| Formula | Space group | System | Theory | Remark | Result |
|---|---|---|---|---|---|
| Ta2Te3 | C2/m | sheet, 1 layer | r2SCAN+D3(BJ) | - | formation energy -0.31 eV/atom |
| Rb2AsOF5 | I4mm, #107 | - | DFT (r2SCAN) | - | formation energy -2.56 eV/atom |
| Pb3SnSe2Te2 | P4mm, #99 | Sn-site In, 1/4 substitution | r2SCAN+rVV10 | - | substitution energy 0.00 eV |
| In6GaAs7 | Cm, #8 | As-site Se (site 3 of 7), 1/21 substitution | DFT-PBEsol | - | calculated gap between filled and empty levels 0.000 eV |
| ZrTiTe6 | P-1, #2 | - | HSEsol | doubtful: it includes the strain energy of another functional's geometry | energy of mixing from ZrTe3 and TiTe3 in the P21/m structure 10.10 meV/atom |
| Fe2CoPtNi2 | P4mm | (110) surface, 3.6 Å film | MACE-MPA-0 (machine-learned potential) | - | surface energy 2.03 J/m2 |
| dihafnium silicide (Hf2Si) | P-62m, #189 | - | rev-vdW-DF2 | - | density of states within about 0.4 eV of the Fermi level 0.520 states/eV per atom |
| SrPt2Cd4 | P42/mnm, #136 | Pt-site Pd, 1/8 substitution | DFT-PBEsol | - | substitution energy 0.08 eV |
| BaCaSn2O6 | Pmn21, #31 | O-site N (site 1 of 4), 1/24 substitution | DFT-PBEsol | - | lattice constant a 8.078 Å; lattice constant b 5.786 Å; lattice constant c 5.723 Å; mean distance from the doped site to its 2 nearest neighbours 2.095 Å; change in volume per atom 0.533 % |
| Ge3Si6C | Imm2, #44 | - | DFT (r2SCAN) | - | density of states within about 0.4 eV of the Fermi level 0.051 states/eV per atom |
| La3NiInS7 | P63, #173 | S-site Cl (site 1 of 3), 1/14 substitution | r2SCAN+rVV10 | not the ground state; doubtful: the run may have ended in a false, metastable or unconverged electronic or spin state | substitution energy 0.22 eV |
| MoPt8 | I4/mmm, #139 | - | PET-OMat-S (machine-learned potential) | - | lowest optical phonon at the zone centre (negative if imaginary) 85.96 cm⁻¹ |